[DFT-r2SCAN] Ni₂AgCuAl₆(11-20) (space group #156), 4.1 Å film: electron work function = 4.64 eV
[DFT-HSE06] Nb3Pd2 (space group I4/mmm), neutral O interstitial, 25-atom cell, Pd-rich (remark: doubtful: it includes the strain energy of another functional's geometry): formation energy = -3.23 eV
[HISS] Mg₈SiSn₃ (space group #221): calculated band-gap energy = 0.50 eV
[PBEsol+DMFT] CsNiBr₃ (space group #194): maximum dynamically screened moment of a d shell in the paramagnetic state = 1.877 μ_B, largest instantaneous d-electron local moment = 1.910 μ_B